Computed values

| Compound | Symmetry | Case | Method | Result |
|---|---|---|---|---|
| triclinic Ag1 Bi2 F12 | P-1, no. 2 | - | r2SCAN+D4 | shear modulus 9 GPa; Young's modulus 24 GPa |
| tetragonal Mo1 Nb4 Sb4 | I4/m, no. 87 | dilute Cu impurity | r²SCAN | heat of solution of Cu 1.02 eV; heat of solution of Cu at saturation 1.02 eV; change of volume by one atom of Cu -0.2 Å³; excess of the heat at saturation over that from the element 0.00 eV |
| MnBe2Si | I-4m2 | - | r²SCAN | magnetic moment 0.00 μB per atom |
| NiCu2 | P-3m1 | (01-12) surface | r²SCAN | surface energy 1.98 J/m² |
| orthorhombic Cd2 O3 Zn1 | Imm2, no. 44 | - | HSE06+D3 | magnetic moment 0.00 μB per atom |
| zinc-blende germanium carbide | - | - | r²SCAN | theoretical least direct gap 3.76 eV |
| Al2Si2O7 | C2/c | interstitial Zn | the study of a defect (r2SCAN, against HSE06's band edges) | defect's formation energy in mid-gap, under the growth that favours it 2.72 eV; interstitial's formation energy in mid-gap, from its element 2.72 eV |
| tetragonal Ni2 Sb2 Sm1 | P4/nmm, no. 129 | (1 1 2)-oriented surface, ISPIN = 1 | r²SCAN | surface energy 0.86 J/m² |